Simulation summary

Pnma Ca2GeO4(010) on P42/nmc ZrO2(100) | r2SCAN+rVV10 with HSE06 band edges | valence-band offset (Ca2GeO4 minus ZrO2): -0.178 eV | conduction-band offset (Ca2GeO4 minus ZrO2): -0.418 eV
NbGe (space group P213) | r²SCAN | W_adh with a sapphire (0001) substrate from r²SCAN: 1.13 J/m²
orthorhombic AlInN2(100) [wurtzite (11-20)]/rhombohedral RbLuO2(0001) | r2SCAN+rVV10 with HSE06 band edges | valence-band offset (AlInN2 minus RbLuO2): -1.74 eV | conduction-band offset (AlInN2 minus RbLuO2): -4.39 eV
cubic niobium(110)/rhombohedral ZnPtF6(01-12) interface | r2SCAN+rVV10 | minimum distance across the interface d_min: 2.11 Å | interface dipole potential step ΔV: -2.14 eV
tetragonal copper aluminum disulfide (101)/rhombohedral calcium hexafluoroplatinate (01-12) | r2SCAN+rVV10 with HSE06 band edges | valence-band offset (CuAlS2 minus CaPtF6): 2.82 eV | conduction-band offset (CuAlS2 minus CaPtF6): 1.30 eV
Fe7GaAl4 (space group #8) | r²SCAN | shear modulus G: 42 GPa | Young's modulus: 114 GPa
cubic ruthenium monosilicide (110)/cubic Th3Sb4(110) | r2SCAN+rVV10 with HSE06 band edges | valence-band offset (RuSi minus Th3Sb4): 0.0697 eV | conduction-band offset (RuSi minus Th3Sb4): 0.631 eV
single-layer gallium selenide in contact with silver(111) | r2SCAN+rVV10 with HSE06 band edges (remark: this method failed a lab check: a barrier's change between two contacts, against spectra) | electron Schottky barrier: 0.596 eV | hole Schottky barrier: 2.39 eV
orthorhombic barium bromide (100)/orthorhombic zirconia(100) | r2SCAN+rVV10 with HSE06 band edges | valence-band offset (BaBr2 minus ZrO2): 0.878 eV | conduction-band offset (BaBr2 minus ZrO2): 0.569 eV
cubic indium monotelluride (100)/cubic beryllium sulfide (100) interface | r2SCAN+rVV10 (remark: this method failed a lab check: work of separation) | interfacial work of separation: 0.442 J/m²
molybdenum(110)/rock salt-type sodium chloride (001) | r2SCAN+rVV10 | interfacial distance: 2.93 Å
Fm-3m Al(111) on F-43m TiPtGe(110), fit 2 | r2SCAN+rVV10 | minimum distance across the interface d_min: 2.54 Å | interface dipole potential step ΔV: 0.0627 eV
I4/mmm Sr2TiO4(001) on F-43m AlSb(100) | r2SCAN+rVV10 | interfacial work of separation: 1.20 J/m² | minimum distance across the interface d_min: 1.76 Å | interface dipole potential step ΔV: -3.39 eV
hexagonal silicon nitride (11-20)/cubic cesium auride (110) interface | r2SCAN+rVV10 | interfacial work of separation: 1.58 J/m² | minimum distance across the interface d_min: 2.07 Å | interface dipole potential step ΔV: 5.59 eV
orthorhombic SrNbO3(101)/tetragonal zirconia(001) interface | r2SCAN+rVV10 (remark: this method failed a lab check: work of separation) | interfacial work of separation: 1.43 J/m²
monoclinic lanthanum oxyorthosilicate (100)/hexagonal cadmium selenide (11-20) interface | r2SCAN+rVV10 | interfacial work of separation: 0.748 J/m² | minimum distance across the interface d_min: 2.35 Å | interface dipole potential step ΔV: -1.90 eV
Pnnm CuSe2(101) on P42/mnm GeO2(100) | r2SCAN+rVV10 with HSE06 band edges (remark: this method failed a lab check: a barrier's change between two metals on one substrate) | electron Schottky barrier: 0.0214 eV | hole Schottky barrier: 3.73 eV
orthorhombic calcium metaborate (001)/rhombohedral molybdenum disulfide (0001) | r2SCAN+rVV10 with HSE06 band edges | valence-band offset (CaB2O4 minus MoS2): -1.58 eV | conduction-band offset (CaB2O4 minus MoS2): 4.23 eV
orthorhombic dinickel silicide (001)/orthorhombic Fe3Al2Si4(010) interface | r2SCAN+rVV10 | interfacial work of separation: 3.99 J/m² | minimum distance across the interface d_min: 2.24 Å | contact potential difference: 0.468 eV
orthorhombic Bi2Al4O9(100)/cubic indium phosphide (110) | r2SCAN+rVV10 with HSE06 band edges | valence-band offset (Bi2Al4O9 minus InP): -1.39 eV | conduction-band offset (Bi2Al4O9 minus InP): 1.09 eV
Zr5MoZn4 (space group #123) | r²SCAN | r²SCAN adhesion energy per unit area on ruthenium (0001): 3.42 J/m²
Ti2GaGe3 (space group #38), (113) surface plane | r²SCAN | E_surf: 1.34 J/m²
Y2MgNi16 (space group #160), (11-23) surface plane | r²SCAN | E_surf: 2.05 J/m²
TiW on amorphous HfO2 | r²SCAN (remark: a learned potential made the glass; this method failed a lab check: effective work function on HfO₂) | effective gate work function φm,eff: 3.65 eV
cubic vanadium(110)/rhombohedral LaSb5O12(10-14) interface | r2SCAN+rVV10 | minimum distance across the interface d_min: 1.84 Å
cubic silver(110)/cubic bismuth silicon oxide (110) interface | r2SCAN+rVV10 | minimum distance across the interface d_min: 2.27 Å | interface dipole potential step ΔV: 0.673 eV
interface of InAsSb (18.75% Sb) with InAlAs (68.75% In), pseudomorphic on In0.8125Al0.1875As(001) | HSE06 with spin–orbit coupling | conduction-band offset (In0.6875Al0.3125As minus InAs0.8125Sb0.1875): 0.361 eV | valence-band offset (InAs0.8125Sb0.1875 minus In0.6875Al0.3125As): 0.423 eV | calculated band gap Eg of InAs0.8125Sb0.1875: 0.110 eV | calculated band gap Eg of In0.6875Al0.3125As: 0.894 eV
Fm-3m ZrB12(111) on P-3c1 Mg4Ta2O9(0001) | r2SCAN+rVV10 | minimum distance across the interface d_min: 1.54 Å | interface dipole potential step ΔV: 3.13 eV
tetragonal barium titanate (100)/cubic barium magnesium tungstate (100) interface | r2SCAN+rVV10 | interfacial work of separation: 2.94 J/m² | minimum distance across the interface d_min: 1.85 Å | interface dipole potential step ΔV: 2.82 eV
orthorhombic silver sulfate (011)/rhombohedral barium titanate (11-20) | r2SCAN+rVV10 with HSE06 band edges | valence-band offset (Ag2SO4 minus BaTiO3): -0.330 eV | conduction-band offset (Ag2SO4 minus BaTiO3): -0.834 eV
rhombohedral NaErS2(0001)/rhombohedral RbErO2(0001) interface, lattice match 2 | r2SCAN+rVV10 | interfacial work of separation: 1.21 J/m² | minimum distance across the interface d_min: 2.33 Å | interface dipole potential step ΔV: 2.15 eV
cubic calcium selenide (100)/cubic lead sulfide (100) | r2SCAN+rVV10 with HSE06 band edges | valence-band offset (CaSe minus PbS): -0.950 eV | conduction-band offset (CaSe minus PbS): 1.45 eV